Calculations on a (11-20)-oriented CaZnGe surface (P6_3/mmc, No. 194) (8.5 Å slab) with r2SCAN+rVV10 yield a surface energy of 1.28 J/m².
Calculations on a (10-10)-oriented ZrCrGe surface (P-62m, No. 189) (11.7 Å slab) with r2SCAN (remark: doubtful) yield a work function of 3.77 eV.
Calculations on a (010)-oriented Fe3Si4 surface (C2/m, No. 12) (3.6 Å slab) with HSE06 (remark: doubtful: it includes the strain energy of another functional's geometry) yield a surface energy of 1.42 J/m².
Calculations on LaFeCoAsN (Cmc21) with PBEsol yield a density of 8.139 g/cm³, a mean distance to the nearest neighbour of 2.065 Å, a lattice constant a of 3.793 Å, a lattice constant b of 10.79 Å, a lattice constant c of 6.834 Å and a mean distance from Co to its nearest neighbour of 1.805 Å.